Simulation summary

amorphous InGaZnO4 with one O atom replaced by F, at an O site with original bond lengths of 1.89 and 1.89 Å (Ga–O) and 2.20 Å (In–O) by HSE06 (relaxed in HSE06) (remark: a learned potential made the glass; not checked against measurements; one site in one model) -> reaction energy of filling the O vacancy (negative if favourable) (from ½F2, charge 0 when empty and +1 when filled, Fermi level at the conduction band minimum) -4.64 eV, reaction energy of filling the O vacancy (negative if favourable) (from ½F2, charge +2 when empty and +1 when filled, Fermi level at the conduction band minimum) -3.95 eV